With HSE06 hybrid DFT, we obtain for Sc4C2SSe(11-20) surface (P-6m2, #187) (8.6 Å thin film) a calculated smallest direct gap of 1.062 eV.
With r²SCAN+D3(BJ), we obtain for SbS2 (C2/m) a calculated smallest direct gap of 0.943 eV.
With SG4, we obtain for the (10-10) surface of MgScGa (P-62m) (12.0 Å film) a D(E) averaged from about 0.2 eV below to about 0.2 eV above E_F of 0.710 states/eV per atom.
With DFT (PBEsol), we obtain for a substitutional Zn impurity at the Co site (site 2 of 6) in FeCo2Ni (P3m1, #156) (16.7% Zn-doped) (remark: doubtful) a D(E) averaged from about 0.4 eV below to about 0.4 eV above E_F of 1.165 states/eV per atom, a degree of spin polarisation around E_F of -24.96 %, a total magnetic moment per cell of 11.54 μB and a max. atomic spin moment m_s of 2.250 μB.
With DFT (PBEsol), we obtain for the (110) surface of Ba2Ir3O8 (C2/m) (5.6 Å film) a D(E) averaged from about 0.2 eV below to about 0.2 eV above E_F of 0.529 states/eV per atom.
With r2SCAN meta-GGA, we obtain for a neutral In vacancy (site 3 of 3) in In5Al (Cmmm) (36-atom cell, In-rich) (remark: doubtful: the cells may differ in a second way, such as a distortion that only some of them made, so their differences needn't come from the stated change) a defect formation energy of -0.33 eV.
With HSE06 hybrid DFT, we obtain for a neutral native Ge interstitial in SnGe3Si6 (I-4m2, #119) (30 atoms/cell) a calculated maximum gap around the Fermi energy of 0.365 eV and a calculated E_LUMO − E_HOMO of 0.000 eV.
With r2SCAN meta-GGA, we obtain for Ti6Pb2O (P-3m1) a D(E) averaged from about 0.4 eV below to about 0.4 eV above E_F of 0.941 states/eV per atom.
Calculations on a substitutional Li impurity at the Zn site (site 1 of 2) in Cu13Zn3 (P-6m2, #187) (1-in-9 replacement) with HSE06 hybrid DFT yield a D(E) averaged from about 0.4 eV below to about 0.4 eV above E_F of 0.222 states/eV per atom.
Calculations on GdYSc2O6 (Pmn21, #31) with DFT (PBEsol) yield a B_0 of 176 GPa.
Calculations on La2Ir2Pt4Zn (C2/m) with r2SCAN meta-GGA yield a ΔE_f of -0.72 eV atom⁻¹.
With HSE06 hybrid DFT, we obtain for HfNiSi3(100) surface (Cmmm, #65) (3.9 Å thin film) a work function φ of 4.71 eV.
With HSE06 hybrid DFT, we obtain for HfNbN (P4/nmm) a volume per atom of 14.0 Å^3/atom.
With r2SCAN meta-GGA, we obtain for neutral antisite Y on the Pt sublattice (next to 8 Pt and 4 Y) in YCrPt6 (P4/mmm, #123) (relative to the pure elements, supercell of 32 atoms) a defect formation energy of 0.39 eV.
With HSE06+D3, we obtain for a sheet of HfSSe (C2/c) (2 layers) a calculated VBM–CBM gap of 1.57 eV.
With DFT (PBEsol), we obtain for a substitutional Sb impurity at the S site in AgCuHgSiS4 (I-4, #82) (1-in-16 replacement) (remark: doubtful) a total magnetic moment per cell of 0.333 μB and a max. atomic spin moment m_s of 0.057 μB.